## Sn2GeSi (P3m1), Bi substituting for Sn (next to 4 Ge), 1 in 16
r²SCAN results
energy of substitution: 0.86 eV

## α-Sn (Fd-3m), (111) surface, 18.8 Å film, hydrogen-capped
GGA-PBE results
electron work function: 4.48 eV

## wurtzite AlN (No. 186)
LDA results
remark: doubtful: it includes the strain energy of another functional's geometry
ΔE_f: -1.73 eV per atom
expt.: formation enthalpy -318.4 kJ/mol, or -1.65 eV/atom (wurtzite, 300 K)

## WNbTe2S2, 2D sheet
LDA results
remark: doubtful
N(E) within ~0.4 eV of E_F: 0.504 states/eV per atom

## ZnAl intermetallic (No. 166), (11-20) face, 5.7-Å-thick slab
GGA-PBE results
average nearest-neighbor distance ⟨d_NN⟩: 2.658 angstrom
slab thickness between the outermost nuclei: 4.197 angstrom
minimum nearest-neighbour distance: 2.642 angstrom

## zinc-blende ZnTe, (110) face, 13.1-Å-thick slab
GGA-PBE results
EA: 3.66 eV
expt.: ZnTe (F-43m): electron affinity 3.5 eV (approximate value)

## CrSiTe3 (No. 148)
PBE+D3(BJ) results
unit cell dimension a: 6.752 angstrom
c: 19.91 angstrom
expt.: a = 6.747 Å (hexagonal)

## alpha-Ga2O3 (R-3c), neutral Ga vacancy, 40-atom cell, Ga-rich
PBE+D3 results
remark: doubtful: it includes the strain energy of another functional's geometry
E_f: 8.99 eV